First-principles data

Compound & Symmetry & System & Functional & Remark & Result \\
\hline
*AlBrI → *AlI + *Br on Al₃Ti(110) (Al-terminated) & - & - & RPBE//rev-vdW-DF2 & - & forward activation barrier from the adsorbed reactant 0.32 eV \\
clean W(110) surface & - & reaction AlMe3 → AlMe2* + Me* (AlMe3 = trimethylaluminium) at a full inhibitor layer of butanethiol (bound by BuSH → C4H9* + S* + ½ H2; 2.7 per nm²), 1.48 nm² supercell & rev-vdW-DF2//r2SCAN+rVV10 & not checked against measurements; the inhibitors move aside, over an unknown barrier; the top may be a constrained point on the way into the layer & transition-state energy referenced to the reactants at infinite separation 0.15 eV \\
*HCO → *CO + *H on CoSi₂(111) (Si-terminated) & - & - & RPBE//rev-vdW-DF2 & not checked against measurements & surface reaction energy ΔE, each adsorbate in its own cell -0.71 eV \\
ruthenium monoaluminide & Pm3̄m & interstitial sulfur atom, at 1 bar S₂, assuming no compound formation & DFT-r2SCAN & not checked against measurements & common logarithm of the equilibrium S-to-host atom ratio in solid solution at 100 °C -35.3; common logarithm of the equilibrium S-to-host atom ratio in solid solution at 400 °C -21.8; common logarithm of the equilibrium S-to-host atom ratio in solid solution at 800 °C -15.6 \\
HF-induced Si–O bond scission of the SiF₃-OB(OH)₃⁻ anion, a cluster model for borosilicate glass, in water & - & associative pathway, 3 additional explicit waters, etchant concentration 1 mol/L & PBE0-D3(BJ)/SMD//B3LYP-D4 & this method missed its lab check; in ωB97M-V/SMD it lies below a neighboring minimum, so is no barrier from that side & free energy of the H-transfer transition state TS4 relative to the isolated reactants at 25 °C -16.6 kJ mol⁻¹ \\
Ag on Sn's site in free-standing monolayer SnO & - & - & rev-vdW-DF2 & - & most stable charge state for EF at midgap -1 e \\
Zn_Sn substitutional impurity in free-standing monolayer SnSe with a puckered honeycomb lattice & - & - & dielectric-dependent range-separated hybrid r2SCAN & no stable state was found at the charge between them; an unsure charge correction; a charge is only barely stable; such values missed their lab check & transition level (+2/0) above Ev 0.03 eV; transition level (+2/0) below Ec 2.16 eV; ε(+2/0) − E_vac -5.05 eV \\
hydroxylated α-Al₂O₃(0001) termination with 15.3 μ-OH/nm² & - & Al atom (in C4H10Al; bonded to 2 C, and to 2 O of the surface) of the adsorbed product of the step O-H* + AlEt3 → O-AlEt2* + C2H6, surface concentration Γ = 0.73 nm⁻² & HSE06 ΔSCF on r2SCAN+rVV10 geometries & its lab check passed, but had no case like this; its calibration, in a metal, may not carry over; the product may have lower forms & Al 2p3/2 BE (vs. E_vac of the adsorbate-free surface, one-point calibration to experiment) 76.97 eV \\